Hf2Zr2Co2In5 (space group P2/m), neutral Zr interstitial, 33-atom cell
functional: HSE12
DOS within ~0.4 eV of E$_F$: 0.344 states/eV per atom

Zr$_2$Co$_2$Al (space group Immm, no. 71), neutral zirconium vacancy (V$_\text{Zr}$), 30-atom supercell
functional: r²SCAN+rVV10+SOC
DOS within ~0.4 eV of E$_F$: 0.814 states/eV per atom

Co$_7$Al (space group Fm-3m, no. 225), iridium incorporated on the cobalt sublattice (Ir$_\text{Co}$) (next to 12 Co), substituted fraction x = 1/28
functional: N12
DOS within ~0.4 eV of E$_F$: 1.443 states/eV per atom
spin polarisation of the electronic states near the Fermi level: -52.47 %
net spin magnetization integrated over the cell: 35.83 μ_B
highest spin moment of any atom: 1.505 μ_B

Ca$_2$RuRh$_3$Si$_4$ (space group P-4m2, no. 115), cobalt incorporated on the rhodium sublattice (Co$_\text{Rh}$) (site 2 of 3), substituted fraction x = 1/12
functional: HSE06
DOS within ~0.4 eV of E$_F$: 0.277 states/eV per atom

UBC (space group Cmcm, no. 63)
functional: r2SCAN
DOS within ~0.4 eV of E$_F$: 1.136 states/eV per atom

NbMo$_2$Si$_6$ (space group C222, no. 21), vanadium incorporated on the molybdenum sublattice, substituted fraction x = 1/8
functional: PBEsol
remark: doubtful: the average over energy may be far from the value at the Fermi level itself, and can even change the other way
DOS within ~0.4 eV of E$_F$: 0.303 states/eV per atom

Ti$_5$W$_3$C$_4$ (space group R3m, no. 160), hafnium incorporated on the tungsten sublattice (Hf$_\text{W}$) (site 3 of 3), substituted fraction x = 1/12
functional: SOGGA
remark: doubtful: the average over energy may be far from the value at the Fermi level itself, and can even change the other way
DOS within ~0.4 eV of E$_F$: 0.668 states/eV per atom

FeSi-type PdAl, hafnium incorporated on the palladium sublattice (Hf$_\text{Pd}$), substituted fraction x = 1/16
functional: LDA
DOS within ~0.4 eV of E$_F$: 0.261 states/eV per atom

omega-phase Ti, scandium at a substitutional site (Sc$_\text{Ti}$) (14-fold site), substituted fraction x = 1/36
functional: HSE06
DOS within ~0.4 eV of E$_F$: 0.575 states/eV per atom

AuSn3Sb (space group P1), neutral O interstitial, 30-atom cell
functional: MS-PBEl
DOS within ~0.4 eV of E$_F$: 0.421 states/eV per atom

Cs$_2$PbPdCl$_6$ (space group Fm-3m, no. 225)
functional: HSE06
DOS within ~0.4 eV of E$_F$: 0.332 states/eV per atom

W (space group Pm-3n), La substituting for W (14-fold site), 1 in 32
functional: HSE06
DOS within ~0.4 eV of E$_F$: 0.381 states/eV per atom